DFT results

An Os dopant on an Al site in sapphire (alumina) (charge +1, spin 1, about C1 symmetry, nucleus: Al with 6 O at 1.83 to 2.00 Å, 2.87 Å from the atom with the most spin) was studied in HSE (remark: not fully relaxed; the isotropic part lacks core polarization), where its ²⁷Al principal hyperfine constant Aii (smallest in magnitude) equals 8.10 MHz, its ²⁷Al principal hyperfine constant Aii (middle in magnitude) equals 8.27 MHz and its largest-magnitude principal component of A(²⁷Al) equals 11.0 MHz.
Within HSE, Ca on Al's site next to interstitial H in wurtzite AlN (space group P63mc) (charge +1, spin 1/2, about C1 symmetry, nucleus: Al with 4 N at 1.85 to 1.91 Å, 1.91 Å from the atom with the most spin) (remark: the isotropic part lacks core polarization) is found to have a ²⁷Al principal hyperfine constant Aii (smallest in magnitude) of -26.2 MHz, a ²⁷Al principal hyperfine constant Aii (middle in magnitude) of -28.5 MHz and a largest-magnitude principal component of A(²⁷Al) of -29.4 MHz.